mBJ predicts that Cd8SSeTe6 in Pmm2 has a calculated E_g of 1.6 eV.